1. elemental rhodium (No. 225), random substitution of rhodium by tantalum, concentration of 12.0 per 100 host sites: PBEsol d_min(Ta–Ta) 2.76 Å, smallest separation between any tantalum atom and its nearest rhodium neighbour 2.54 Å, d_min(Rh–Rh) 2.60 Å